crystal  symmetry  system  functional  remark  result
tetragonal GaAlSb₂  P-4m2  Bi incorporated on the Sb sublattice (BiSb), atomically ordered alloy, each species in equilibrium with its pure elemental phase  rev-vdW-DF2 with HSE06 band edges  not checked against measurements  formation energy ΔEf with the Fermi level at the center of the bandgap 0.48 eV; most stable charge state with the Fermi level at midgap 0.00 e
cubic boron nitride (BN)  F-43m  Si-vacancy pair (SiB–VN), charge -1, spin 1/2, about C1 symmetry, nucleus: N with 3 B at 1.54 to 1.56 Å and 1 Si at 1.89 Å, 4.03 Å from the atom with the most spin  HSE06  -  smallest-magnitude principal value of the ¹⁴N hyperfine tensor 13.3 MHz; intermediate-magnitude principal value of the ¹⁴N hyperfine tensor 13.3 MHz; ¹⁴N HFC tensor principal value of greatest magnitude 20.0 MHz; core-polarization correction to the ¹⁴N Fermi-contact hyperfine coupling -1.89 MHz
hafnium zirconate (HfZrO₄)  P2₁  Ta incorporated on the Zr sublattice (TaZr), ordered alloy  DD-RSH-CAM  spin-orbit coupling matters here, and is left out; less sure for a partly filled d or f shell; this method missed its lab check  (3-/-) CTL above the VBM 5.94 eV; (3-/-) CTL below the CBM 0.78 eV
Si-rich a-SiN:H with 13 at.% H (Si₅₂N₅₆H₁₆ model)  -  one H2 molecule, at rest in the deepest energy well of a single cell, centered 2.73 Å from the closest atom of the undisturbed matrix, with a closest H–H contact of 2.65 Å  r²SCAN+rVV10  the glass is a bond-switching model  net AIM charge on the molecule -0.01 e; bond length r of the molecule 0.748 angstrom; maximum atomic displacement of the glass 0.02 angstrom; distortion energy of the glass matrix 0.00 eV